Calculated properties

NbPI (space group P-6m2, hexagonal) by PBE+D3(BJ) => density of states within about 0.4 eV of the Fermi energy 0.573 states/eV per atom